Computed values

the reaction MoCp(CO)2(NO)* + O* → Mo(cyclo[CCHCHCHCH])(CO)2(NO)* + OH* on Mo(110) by optB88-vdW//rev-vdW-DF2 (remark: the same calculation in rev-vdW-DF2 missed its lab check; a much lower path may exist; further bonds break past the saddle) => E_TS − E_IS, with the reactants adsorbed separately as the initial state 2.60 eV
the reaction CH3C(O)CHCHCHCH* + O* → CH2C(O)CHCHCHCH* + OH* on Rh(111) by RPBE//rev-vdW-DF2 (remark: the barrier may be too low, as DFT didn't follow the whole path) => E_TS − E_IS, with the reactants adsorbed separately as the initial state 1.04 eV
reaction Ru(dmpd)2* + H* → Ru(dmpd)* + Hdmpd* on Ru(10-15), Hdmpd: 2,4-dimethyl-1,3-pentadiene, dmpd: 2,4-dimethylpentadienyl by optB88-vdW//rev-vdW-DF2 (remark: the same calculation in rev-vdW-DF2 missed its lab check; only an estimate, as no saddle converged) => E_TS − E_IS, with the reactants adsorbed separately as the initial state 1.46 eV
CCHCHO + O → CCHCO + OH reaction with all species adsorbed on Ir(111) by rev-vdW-DF2 (remark: this method missed its lab check) => E_TS − E_IS, with the reactants adsorbed separately as the initial state 1.91 eV